Sc4Sb3Se (Cmmm) / the Boltzmann equation for a metal (r2SCAN, scaled by Ziman's formula, with PBEsol's spin-orbit correction) / r2SCAN Ziman electron-phonon resistivity at 77 K, SOC-corrected where applicable 3.07 μΩ·cm
LiAu7 (Fm-3m), spin-orbit: if heavy / the Boltzmann equation for a metal (r2SCAN, scaled by Ziman's formula, with PBEsol's spin-orbit correction) / r2SCAN Ziman electron-phonon resistivity at 77 K, SOC-corrected where applicable 1.58 μΩ·cm